Calculated properties

Calculations on the reaction O-H* + Hf(MeCp)2Me(OMe) → O-Hf(MeCp)2(OMe)* + CH4 (Hf(MeCp)2Me(OMe) = methoxo(methyl)bis(methylcyclopentadienyl)hafnium) at a full inhibitor layer of acetic acid (bound by AcOH + OH* → C2H3O2* + H2O; 3.4 per nm²) on amorphous SiO2 with 4.1 OH per 100 Å² of surface (in-plane cell area 1.45 nm²) with r2SCAN+rVV10 (remark: one patch of a glass that a learned potential made; the slab has a lower form) yield a Bader charge of the reacting O atom at the transition state of -1.54 e, a Bader charge of the reacting H atom at the transition state of 0.49 e, a Bader charge of the reacting Hf atom at the transition state of 2.36 e and a Bader charge of the reacting C atom at the transition state of -0.47 e.